Computed values

Sb3AsN4, sheet by LDA (remark: doubtful: it relaxed to a cell whose proportions differ from the given one's by over 8%) → electron affinity 3.11 eV
C15 V2Zr by vdW-DF-C09 → DOS within ~0.4 eV of EF 1.931 states/eV per atom